Calculated properties

m-hafnium oxide, Al at the Hf position adjacent to Y at the Hf position, charge -1, spin 1/2, about C1 symmetry, nucleus: O with 3 Hf at 2.04 to 2.13 Å, 4.9 Å from the atom with the most spin by PBEsol on HSE06 geometries (remark: this charge is never the stable one; the sign means little, as η is near 1) → quadrupole coupling eQVzz/h of ¹⁷O -0.41 MHz